* Mg2CdZnS4 (space group I-42m): r2SCAN+rVV10 lattice thermal conductivity along a at 300 K by the Boltzmann equation in r2SCAN 10.60 W/(m K), lattice thermal conductivity along b at 300 K by the Boltzmann equation in r2SCAN 10.60 W/(m K), lattice thermal conductivity along c at 300 K by the Boltzmann equation in r2SCAN 7.90 W/(m K), free path beyond which half of the heat is carried at 300 K by the Boltzmann equation in r2SCAN 135.6 nm, mean lattice thermal conductivity with one isotope of each element at 300 K by the Boltzmann equation in r2SCAN 9.97 W/(m K), share of the heat-carrying phonons' scattering that is by four-phonon collisions at 300 K by the Boltzmann equation in r2SCAN 10.6 %
* CdGa4Sb4Se (space group R3m), wavelength: 940, thickness: 600, diameter: 5, bias: 1.2, gap: HSE06, bands: hse06, hole mobility: 45: AMSET (on HSE06's bands) (remark: with an input set by hand) mobility of electrons in the photodiode 7299.1 cm²/(V s)
* Zr8C4O3 (space group C2/m): DFT (r2SCAN) net magnetic moment 0.0 μB/atom
* SbAs3Se6 (space group P-1): vdW-DF-cx formation energy -0.1 eV/atom